First-principles data

Compound; Space group; System; Theory; Remark; q_max (stable charge states) [e]
B-Ta2O5; C2/c; substitutional Zn impurity at the Ta site; r2SCAN with HSE06 band edges; "a lower state may be missing; the carriers may be the host's own; a charge may not be stable"; 3